First-principles data

Calculations on the TiC gate on 2.5 nm HfO$_2$ with a 0.7 nm SiO$_2$ interfacial layer, 2 N in the oxygen plane and 4 Ga in the plane of contact with PBEsol interface line-up with HSE06 oxide band edges yield an effective work function of the gate electrode (Φ$_m$,eff) of 4.59 eV.
Calculations on the SiO$_2$(1 nm)/HfO$_2$(2.2 nm)/MoC heterostructure whose capping plane includes 2 Sc and whose contact plane includes 3 Ta and 1 Ti atoms with PBEsol interface line-up with HSE06 oxide band edges yield an effective work function of the gate electrode (Φ$_m$,eff) of 4.05 eV.
Calculations on the WC–HfO$_2$–SiO$_2$ trilayer (HfO$_2$ thickness 2.4 nm, SiO$_2$ thickness 0.7 nm, cap-plane Sc count 1, O-plane N count 3) with PBEsol interface line-up with HSE06 oxide band edges yield an effective work function of the gate electrode (Φ$_m$,eff) of 4.56 eV.
Calculations on the high-k/metal gate stack of HfN, 1.8 nm HfO$_2$ and 0.7 nm interfacial SiO$_2$ with 2 Al at the cap plane, 3 atom(s) missing from the O plane and 4 missing from the contact plane with PBEsol interface line-up with HSE06 oxide band edges yield an effective work function of the gate electrode (Φ$_m$,eff) of 4.72 eV.
Calculations on the TaC gate on 1.4 nm HfO$_2$ with a 0.4 nm SiO$_2$ interfacial layer, 2 N in the oxygen plane and 3 Ru in the plane of contact with PBEsol interface lineup with HSE06 oxide band edges yield an effective work function of the gate electrode (Φ$_m$,eff) of 4.31 eV.
With PBEsol interface lineup with HSE06 oxide band edges, we obtain for NbN/HfO$_2$ (1.4 nm)/SiO$_2$ (0.87 nm) stack with 3 N in the O plane, 4 Hf in the contact plane and 1 B in the second plane an effective work function of the gate electrode (Φ$_m$,eff) of 3.78 eV.
With PBEsol interface lineup with HSE06 oxide band edges, we obtain for TiN/HfO$_2$/SiO$_2$ (t_HfO$_2$ = 1.8 nm, t_SiO$_2$ = 0.74 nm, O plane with 1 N) an effective work function of the gate electrode (Φ$_m$,eff) of 3.93 eV.